Compound	Symmetry	Case	Functional	Computed VBM–CBM gap [eV]
CaSnGeO5	C2/c	-	HSE06	4.5
Ag2CuPO4	P1	-	HSE06	1.7
LiB6C	Amm2	start: r²SCAN	GW (G₀W₀@r2SCAN)	2.5
InGaTe3	Cc	-	r2SCAN+rVV10	0.9
SrGa2B2O7	Cmcm	-	an optimally tuned hybrid with spin-orbit coupling	7.3
InGaAsP	R3m	-	G0W0 with spin-orbit coupling	0.7
Na2Al2Si3O10·3H2O	Cc	-	GW (G₀W₀@r2SCAN)	8.4
Nb2Sb4O15	P21	-	HSE06	3.5